Task: estimate the PBEsol+U result for Ca2TiSnO6 (R3, No. 146).
Answer: volume 12.9 Å³/atom